Simulation summary

Task: estimate the r²SCAN result for Ga2Ge2O7 in C2/m.
Answer: m_e* 0.28 m_e

Task: estimate the r2SCAN+rVV10 result for MgZn4S4Te in R3m.
Answer: m_e* 0.19 m_e

Task: estimate the HISS result for In2PSb in P3m1 (remark: doubtful: the gap is so narrow that the bands may be inverted).
Answer: m_e* 0.08 m_e

Task: estimate the HLE17 result for RbLiHgTe2 in Cmme.
Answer: m_e* 0.45 m_e